DFT results

At the CCSD(T)//ωB97X-D3(BJ) level, the gas-phase dissociation SbH2Cl → SbHCl + H (remark: not checked against measurements) shows a D_0 of 2.69 eV.
At the B2GP-PLYP-D3(BJ)//ωB97X-D3(BJ) level, the gas-phase dissociation SnCl2(NEtMe) → SnCl2 + NEtMe (remark: not checked against measurements) shows a D_0 of 1.06 eV.
At the r²SCAN-D4//ωB97X-D3(BJ) level, cleavage of the ZrCl3–Br bond in gas-phase ZrCl3Br (remark: not checked against measurements) shows a D_0 of 4.29 eV.
According to ωB97M-V//ωB97X-D3(BJ), cleavage of the NbFCl2–F bond in gas-phase NbF2Cl2 (remark: not checked against measurements) has a D_0 of 5.53 eV.
At the B2GP-PLYP-D3(BJ)//ωB97X-D3(BJ) level, the gas-phase dissociation AlMe(O2CH) → Al(O2CH) + CH3 (remark: not checked against measurements) shows a D_0 of 1.83 eV.
According to CCSD(T)//ωB97X-D3(BJ), the gas-phase dissociation AlMe(SMe) → Al(SMe) + CH3 (remark: not checked against measurements) has a D_0 of 1.69 eV.
At the CCSD(T)//ωB97X-D3(BJ) level, cleavage of the Mg(OH)–Br bond in gas-phase MgBr(OH) (remark: not checked against measurements) shows a D_0 of 4.18 eV.
According to PBE0-D3(BJ)//ωB97X-D3(BJ), the gas-phase dissociation SnMeCl3 → SnMeCl2 + Cl (remark: not checked against measurements) has a D_0 of 3.72 eV.
At the ωB97M-V//ωB97X-D3(BJ) level, the gas-phase dissociation HfCp2F → HfCpF + Cp (remark: not checked against measurements; spin-contaminated) shows a D_0 of 4.46 eV.
At the B2GP-PLYP-D3(BJ)//ωB97X-D3(BJ) level, the gas-phase dissociation SiCl(OH)2 → SiCl(OH) + OH (remark: not checked against measurements) shows a D_0 of 3.45 eV.
According to B2GP-PLYP-D3(BJ)//ωB97X-D3(BJ), the gas-phase dissociation WCl4(NH2) → WCl4 + NH2 (remark: not checked against measurements) has a D_0 of 3.23 eV.
According to ωB97M-V//ωB97X-D3(BJ), the gas-phase dissociation GeH2(CO) → GeH(CO) + H (remark: not checked against measurements) has a D_0 of 2.74 eV.
At the B2GP-PLYP-D3(BJ)//ωB97X-D3(BJ) level, the gas-phase dissociation Si(NH2)(NMe2) → Si(NMe2) + NH2 (remark: not checked against measurements) shows a D_0 of 4.14 eV.
At the CCSD(T)//ωB97X-D3(BJ) level, cleavage of the CFBrI–F bond in gas-phase CF2BrI (remark: not checked against measurements) shows a D_0 of 4.76 eV.
At the ωB97M-V//ωB97X-D3(BJ) level, the gas-phase dissociation MoCpF → MoCp + F (remark: not checked against measurements) shows a D_0 of 6.50 eV.
At the ωB97M-V//ωB97X-D3(BJ) level, cleavage of the SeF–H bond in gas-phase SeHF (remark: not checked against measurements) shows a D_0 of 3.02 eV.
At the PBE0-D3(BJ)//ωB97X-D3(BJ) level, the gas-phase dissociation In(OEt)3 → In(OEt)2 + OEt (remark: not checked against measurements; a structure keeps a stray imaginary mode) shows a D_0 of 2.67 eV.
According to CCSD(T)//ωB97X-D3(BJ), cleavage of the PtO2–O bond in gas-phase PtO3 (remark: not checked against measurements; some of this molecule's thresholds have a large triples correction) has a D_0 of 2.03 eV.
According to B2GP-PLYP-D3(BJ)//ωB97X-D3(BJ), cleavage of the CFCl2–H bond in gas-phase CHFCl2 (remark: not checked against measurements) has a D_0 of 4.03 eV.
At the r²SCAN-D4//ωB97X-D3(BJ) level, gas-phase HfF2(OH)2 fragmentation yielding HfF2(OH) and OH (remark: not checked against measurements) shows a D_0 of 5.61 eV.
At the ωB97M-V//ωB97X-D3(BJ) level, cleavage of the MoOF3–F bond in gas-phase MoOF4 (remark: not checked against measurements) shows a D_0 of 4.26 eV.
At the r²SCAN-D4//ωB97X-D3(BJ) level, the gas-phase dissociation GaMe2(NMe2) → GaMe2 + NMe2 (remark: not checked against measurements) shows a D_0 of 3.18 eV.
According to r²SCAN-D4//ωB97X-D3(BJ), the gas-phase dissociation SbEtCl2 → SbEtCl + Cl (remark: not checked against measurements) has a D_0 of 3.48 eV.
At the r²SCAN-D4//ωB97X-D3(BJ) level, the gas-phase dissociation WCpH → WCp + H (remark: not checked against measurements; a ground state's spin is unsure; a structure keeps a stray imaginary mode) shows a D_0 of 3.48 eV.